Calculated properties

1. L1₁-ordered PtCu: AM05 calculated band gap 0.00 eV
2. intermetallic Rh$_{4}$Cu [No. 87]: HSE06 hybrid DFT calculated band gap 0.00 eV
3. ScBiSe3 [P21/m]: HSE06 hybrid DFT calculated band gap 1.56 eV
4. Hf2S [P63/mmc], -1.5% biaxial strain in the (0001) plane: DFT (PBEsol) calculated band gap 0.00 eV
5. In$_{6}$P$_{3}$BiSb$_{2}$ [No. 156]: DFT (PBEsol) calculated band gap 0.00 eV
6. ZnCuIr4Sn4 [C2/m]: optPBE-vdW calculated band gap 0.00 eV
7. orthorhombic Ru2PdPtO8 (ruthenium palladium platinum oxide) [Immm, #71]: r2SCAN+SOC calculated band gap 0.00 eV
8. Rb$_{2}$PdF$_{2}$Br$_{2}$ [No. 25], at the lattice parameters of Rb$_{2}$PdF$_{2}$Cl$_{2}$: DD-RSH-CAM calculated band gap 4.87 eV